DFT results

r2SCAN meta-GGA run on Ba6PdAg (space group R-3) finished: resistivity times mean free path along worst axis = 59.2 ×10⁻¹⁶ Ω m²
r2SCAN meta-GGA run on Mg14AlSi (space group P-6m2) finished: resistivity times mean free path along worst axis = 14.7 ×10⁻¹⁶ Ω m²
r2SCAN+rVV10 run on SrNiC (space group P4/nmm) finished: resistivity times mean free path along worst axis = 122 ×10⁻¹⁶ Ω m²
r2SCAN meta-GGA run on Sc4CPSe2 (space group P2/m) finished: resistivity times mean free path along worst axis = 31.3 ×10⁻¹⁶ Ω m²
r2SCAN meta-GGA run on WMnRh2 (space group P4/mmm) finished: resistivity times mean free path along worst axis = 10.6 ×10⁻¹⁶ Ω m², spin polarisation of current = -59 %
r2SCAN meta-GGA run on Ir5Pt (space group P4/mmm) finished: resistivity times mean free path along worst axis = 6.01 ×10⁻¹⁶ Ω m²
r2SCAN meta-GGA run on BaPt2 (space group P6/mmm) finished: resistivity times mean free path along worst axis = 199 ×10⁻¹⁶ Ω m²
r2SCAN+U run on Mn2AsO6 (space group P321) finished: resistivity times mean free path along worst axis = 213 ×10⁻¹⁶ Ω m², spin polarisation of current = 100 %
r2SCAN meta-GGA run on Sc3Zr8 (space group C2/m) finished: resistivity times mean free path along worst axis = 15.0 ×10⁻¹⁶ Ω m²
r2SCAN meta-GGA run on RuNb4S8 (space group P63/mmc) finished: resistivity times mean free path along worst axis = 58.2 ×10⁻¹⁶ Ω m²
r2SCAN+rVV10 run on PdPtBi4 (space group P4/mmm) finished: resistivity times mean free path along worst axis = 15.8 ×10⁻¹⁶ Ω m²
r2SCAN meta-GGA run on ZrNiZn2 (space group Cmcm) finished: resistivity times mean free path along worst axis = 13.9 ×10⁻¹⁶ Ω m²
r2SCAN meta-GGA run on CaIr2Zn9 (space group I41/amd) finished: resistivity times mean free path along worst axis = 20.8 ×10⁻¹⁶ Ω m²
r2SCAN+rVV10 run on LaYC (space group Pmmn) finished: resistivity times mean free path along worst axis = 44.7 ×10⁻¹⁶ Ω m², spin polarisation of current = -44 %
r2SCAN meta-GGA run on Ti5Ge2Si2 (space group Cmce) finished: resistivity times mean free path along worst axis = 23.8 ×10⁻¹⁶ Ω m², spin polarisation of current = 0.0 %
r2SCAN meta-GGA run on YZrIr2Ga4 (space group Amm2) finished: resistivity times mean free path along worst axis = 23.2 ×10⁻¹⁶ Ω m²
r2SCAN meta-GGA run on Hf4ZnGeC2 (space group P-6m2) finished: resistivity times mean free path along worst axis = 91.6 ×10⁻¹⁶ Ω m²
r2SCAN+rVV10 run on Ag2GaGeSe4 (space group I-4) finished: resistivity times mean free path along worst axis = 73.5 ×10⁻¹⁶ Ω m²
r2SCAN meta-GGA run on Mg3Pd4Cu (space group R-3m) finished: resistivity times mean free path along worst axis = 11.4 ×10⁻¹⁶ Ω m²
r2SCAN meta-GGA run on Sc6IrCu2 (space group Immm) finished: resistivity times mean free path along worst axis = 42.3 ×10⁻¹⁶ Ω m²
r2SCAN meta-GGA run on PdS (space group P42/mmc) finished: resistivity times mean free path along worst axis = 519 ×10⁻¹⁶ Ω m²
r2SCAN meta-GGA run on PtCu5 (space group C2/m) finished: resistivity times mean free path along worst axis = 10.6 ×10⁻¹⁶ Ω m²
r2SCAN meta-GGA run on HfTi3Si4 (space group Pm) finished: resistivity times mean free path along worst axis = 34.8 ×10⁻¹⁶ Ω m²
r2SCAN meta-GGA run on Y6Au2Al (space group Immm) finished: resistivity times mean free path along worst axis = 34.6 ×10⁻¹⁶ Ω m²
r2SCAN meta-GGA run on EuIr2Ge2 (space group I4/mmm) finished: resistivity times mean free path along worst axis = 23.6 ×10⁻¹⁶ Ω m², spin polarisation of current = -13 %
r2SCAN meta-GGA run on Zr2Cr2Ge2C (space group C2/m) finished: resistivity times mean free path along worst axis = 23.6 ×10⁻¹⁶ Ω m²
r2SCAN meta-GGA run on TiVRh6 (space group P4/mmm) finished: resistivity times mean free path along worst axis = 10.5 ×10⁻¹⁶ Ω m²
r2SCAN+rVV10 run on CaLa2Te3 (space group P-3m1) finished: resistivity times mean free path along worst axis = 94.7 ×10⁻¹⁶ Ω m²
r2SCAN meta-GGA run on Y3Zn4Ga4 (space group Immm) finished: resistivity times mean free path along worst axis = 43.3 ×10⁻¹⁶ Ω m²
r2SCAN meta-GGA run on CaSc5Se6 (space group C2/m) finished: resistivity times mean free path along worst axis = 22.4 ×10⁻¹⁶ Ω m²
r2SCAN meta-GGA run on In4Ga5Sn (space group P4/nmm) finished: resistivity times mean free path along worst axis = 14.2 ×10⁻¹⁶ Ω m²
r2SCAN meta-GGA run on Mn2Au3Al (space group Cmmm) finished: resistivity times mean free path along worst axis = 18.8 ×10⁻¹⁶ Ω m²